copper in #225, solute element Ru at the (100)-oriented free surface, unreconstructed, with the step along [011], on the vicinal (9 -1 1) surface with terraces 11.4 Å wide, one Ru per 7.6 Å of step, with Ru in place of a top-layer Cu atom in the terrace's middle / r²SCAN+rVV10 on rescaled PBEsol geometries (remark: relaxed with another moment than this method's) / magnetic moment of Ru: 1.5 μB